Calculated properties

pair of neutral Xe and Ir atoms in vacuum, lowest electronic state found, unrestricted calculation
functional: scalar-relativistic r²SCAN
expectation value of S² (0.4 Å apart): 0.77
expectation value of S² (0.45 Å apart): 0.76
expectation value of S² (0.5 Å apart): 0.76
expectation value of S² (0.6 Å apart): 3.77
expectation value of S² (0.7 Å apart): 0.75
expectation value of S² (0.8 Å apart): 0.76

pair of neutral Co and W atoms in vacuum, lowest electronic state found, unrestricted calculation
functional: scalar-relativistic r²SCAN
expectation value of S² (0.3 Å apart): 3.76
expectation value of S² (0.35 Å apart): 3.76
expectation value of S² (0.4 Å apart): 0.76
expectation value of S² (0.45 Å apart): 3.76
expectation value of S² (0.5 Å apart): 3.76
expectation value of S² (0.6 Å apart): 8.75

system of two uncharged K atoms in free space, lowest electronic state found, unrestricted calculation
functional: scalar-relativistic r²SCAN
expectation value of S² (0.5 Å apart): 1.52
expectation value of S² (0.6 Å apart): 1.81
expectation value of S² (0.7 Å apart): 0.00
expectation value of S² (0.8 Å apart): 6.00
expectation value of S² (0.9 Å apart): 6.00
expectation value of S² (1 Å apart): 2.35

pair of neutral S and In atoms in vacuum, lowest electronic state found, unrestricted calculation
functional: scalar-relativistic r²SCAN
expectation value of S² (0.25 Å apart): 0.75
expectation value of S² (0.3 Å apart): 0.75
expectation value of S² (0.35 Å apart): 0.75
expectation value of S² (0.4 Å apart): 3.76
expectation value of S² (0.5 Å apart): 0.76
expectation value of S² (0.6 Å apart): 0.75

pair of neutral H and Sr atoms in vacuum, lowest electronic state found, unrestricted calculation
functional: scalar-relativistic r²SCAN
expectation value of S² (0.25 Å apart): 0.75
expectation value of S² (0.3 Å apart): 0.75
expectation value of S² (0.35 Å apart): 0.75
expectation value of S² (0.4 Å apart): 0.75
expectation value of S² (0.45 Å apart): 0.76
expectation value of S² (0.5 Å apart): 0.76

an isolated pair of neutral O and Y atoms, lowest electronic state found, spin-unrestricted
functional: scalar-relativistic r²SCAN
expectation value of S² (0.45 Å apart): 3.76
expectation value of S² (0.5 Å apart): 3.76
expectation value of S² (0.6 Å apart): 3.76
expectation value of S² (0.7 Å apart): 0.77
expectation value of S² (0.8 Å apart): 0.76
expectation value of S² (0.9 Å apart): 0.75

pair of neutral Co and Br atoms in vacuum, lowest electronic state found, unrestricted calculation
functional: scalar-relativistic r²SCAN
expectation value of S² (0.6 Å apart): 0.00
expectation value of S² (0.7 Å apart): 0.00
expectation value of S² (0.8 Å apart): 0.00
expectation value of S² (0.9 Å apart): 0.00
expectation value of S² (1 Å apart): 2.00
expectation value of S² (1.1 Å apart): 2.01

pair of neutral P and Fe atoms in vacuum, lowest electronic state found, unrestricted calculation
functional: scalar-relativistic r²SCAN
expectation value of S² (1.8 Å apart): 8.82
expectation value of S² (2 Å apart): 8.87